Computed values

Formula	Space group	Functional	Cell volume per atom [Å³/atom]
Y-Fe-In compound Y$_{2}$Fe$_{2}$In	Cmmm	r2SCAN meta-GGA	21.6
Na3Ba2UO6	C2/m	r²SCAN+U	17.1